Simulation summary

Q: What does r2SCAN give for Ga3Fe2Ge (space group #227)?
A: The ΔE_f is 0.10 eV per atom.

Q: What does r²SCAN, with independent particles give for BiPd (space group #194)?
A: The k (film, λ = 248 nm) is 1.87 and the n_film(248 nm) is 1.34.